DFT results

- Na12Co4GeO28C4P3 (space group P1, triclinic): r2SCAN+U (remark: the magnetic order is undecided) magnetization M 0.02 μB/atom
- rhombohedral perovskite AlBiO3: r2SCAN+rVV10 ρ 8.58 g/cm^3, decomposition energy (negative if stable) 30 meV/atom, cohesive energy per atom 5.31 eV atom⁻¹; vs lab value: density 8.201 g/cm³ (perovskite, from unit-cell volume)
- BaSi7P10 (space group P1, triclinic): derived from HSE06, and from the study of doping limits (r2SCAN, against HSE06's band edges) Fermi energy range ΔEF between the two doping limits 1.92 eV
- strontium gallium oxide Sr3Ga2O6 (space group R-3, rhombohedral): DFT-HSE06 theoretical Eg (direct) 4.44 eV, theoretical SOC-corrected band gap 4.42 eV